compound & case & functional & remark & O 1s XPS binding energy shift (initial-state approximation) referenced to the mean of all O sites in the defect-free film [eV] & ΔE$_{B}$(O 1s, initial state) with respect to the same site in the defect-free cell [eV] \\
\hline
amorphous In-Ga-Zn oxide (In:Ga:Zn = 1:1:2) & O atom (bonded to 3 In and 1 Ga; to 2 In and 1 Ga without the defect; 2.59 Å from the defect) at interstitial H (charge -1; as a hydroxyl; nearest metals Ga at 2.3 Å, Zn at 2.4 Å, Zn at 2.5 Å, Ga at 2.6 Å and In at 2.8 Å) & r2SCAN meta-GGA & not checked against measurements; a learned potential made the glass; metals trap two of the electrons, and in HSE06 such forms are almost never as stable as charge +1; includes a lasting rearrangement of the glass; without the cell's charged background, about 0.2 eV higher per unit of positive charge; with the core hole its sign may differ & 0.62 & 0.33 \\
glassy Ga$_{2}$O$_{3}$ & O atom (bonded to 3 Ga; 3.52 Å from the defect) at an O vacancy holding one H (charge +1; as H on metal; the missing O was bonded to 3 Ga; nearest metals Ga at 1.8 Å, Ga at 2.0 Å, Ga at 2.9 Å, Ga at 3.0 Å and Ga at 3.4 Å) & r2SCAN meta-GGA & not checked against measurements; a learned potential made the glass; without the cell's charged background, about 0.2 eV higher per unit of positive charge; with the core hole its sign may differ & -0.15 & -0.08 \\